DFT results

Formula, Symmetry, Functional, Energy of formation [eV per atom]
Zr2TiS3H3Br3, #8, r2SCAN+D3(BJ)-ATM, -1.38
Zn2PbSiN4, #6, GGA-PBEsol, -0.08
HgInI, #216, vdW-DF2, -0.52
HfTi2GeO8, #10, r²SCAN, -3.09
AgMg2GaS4, #121, DFT-LDA, -1.05
CsNCO, #160, r²SCAN, -1.10
TiAl5, #8, SevenNet-l3i5 (machine-learned potential), -0.22
W4C2SiGe, #187, DFT-LDA, 0.05